First-principles data

* unsupported 6-cation-layer ZrO2 (001) slab cleaved from the monoclinic P21/c phase, 2×1 cell, bare, doped with 2 In for Zr and 1 O vacancy per 54 Å² cell, dopants in the outermost cation layer: r²SCAN+rVV10 (remark: this method missed its lab check; the doped film is only metastable with the dopants in the middle) segregation energy of In from the film's middle, negative if favorable -0.783 eV per In